crystal & system & theory & remark & result \\
\hline
monoclinic hafnium(IV) oxide & Ti–N defect pair (TiHf–NO), charge +2, at a 3-fold site of O, C1 symmetry, local vibrational mode: the only one, mainly a stretch of O-N & r2SCAN meta-GGA & its lab check passed, but had no case like this & harmonic frequency 991 cm-1; harmonic wavenumber after ¹⁴N → ¹⁵N isotopic substitution at the defect N atom 973 cm-1; harmonic wavenumber after ¹⁶O → ¹⁸O isotopic substitution of one oxygen atom 1.38 Å from the defect's nitrogen 966 cm-1 \\
amorphous Al2O3 with 7.2 OH per nm² & F atom (bonded to Mo, and to Al of the surface) of intact adsorbed MoF6, coverage 0.90 per nm² & r2SCAN on r2SCAN+rVV10 geometries & one small patch, and a learned potential made the glass; the surface is metastable, as it has a lower form; includes a rearrangement of the slab; at best metastable, as a reacted form is lower; a bond of the surface opens & atoms-in-molecules (AIM) charge on F in the ground state -0.76 e; atoms-in-molecules (AIM) charge on F with the core vacancy present and its charge counted -0.03 e; adsorbate's uptake of Bader electrons in response to core ionisation (overstates the charge transfer) 0.15 \\